{"formula": "Mg2CdZn5O8", "sg": "Cm", "case": "+0.5% biaxial strain in the (001) plane", "xc": "DFT (LDA)", "mean electron effective mass [electron masses]": 0.20}
{"formula": "SnPb4S5", "sg": "Immm, #71", "xc": "DFT (r2SCAN)", "remark": "doubtful", "mean electron effective mass [electron masses]": 0.15}
{"formula": "rutile MgF2", "sg": "P42/mnm", "xc": "PW91", "mean electron effective mass [electron masses]": 0.53}
{"formula": "SnZn4SiO8", "sg": "F-43m, #216", "case": "+2.4% shear strain between [110] and [001]", "xc": "DFT (PBEsol)", "remark": "doubtful: the differences between the cells may be largely numerical noise or rounding", "mean electron effective mass [electron masses]": 0.24}
{"formula": "NaOH (sodium hydroxide)", "sg": "R3m, #160", "xc": "DFT (PBEsol)", "mean electron effective mass [electron masses]": 0.43}
{"formula": "SrTi2GeO6", "sg": "P4/mmm", "xc": "mBJ", "remark": "doubtful", "mean electron effective mass [electron masses]": 0.75}
{"formula": "CeTh2O6", "sg": "Immm, #71", "case": "+0.8% uniaxial strain along [001]", "xc": "DFT (PBEsol)", "remark": "doubtful", "mean electron effective mass [electron masses]": 9.04}
{"formula": "Al2PAs", "sg": "Cm, #8", "case": "-0.8% biaxial strain in the (001) plane", "xc": "DFT (PBE)", "remark": "doubtful", "mean electron effective mass [electron masses]": 0.32}